Calculated properties

GGA-PBEsol gives AuAgIn (F-43m) a lattice constant a of 6.369 Å. GGA-PBE predicts that neutral Vac_Al (site 3 of 3) in ordered Ga₀.₅Al₁.₅O₃ (R3) (40-atom simulation cell) has a net spin moment of the cell of 3 μB and a largest spin moment on one atom of 0.455 μB. GGA-PBE predicts that a CoNiSi₂(010) slab (Pmn2₁) (t_film = 15.6 Å) has a work function of 4.90 eV. MACE-MPA-0+D3(BJ) (machine-learned potential) predicts that HfSnSi₂O₈ (Immm) (remark: doubtful: the cell and its end members may not have kept one structure) has an energy of mixing from SnSiO4 and HfSiO4 in the Cmmm structure of 4.149 meV/atom.